Calculations on gaseous Cr(C7H9O2)3 (C7H9O2 has SMILES CC(=O)C1=C([O-])CCC1) (corresponding to a hypothetical crystal of space group P21/c with a primitive cell of 4 formula units, packed as in the Al analogue) with r2SCAN on geometries relaxed in each spin yield an E(S = 1/2) − E(S = 3/2) of 108 kJ/mol.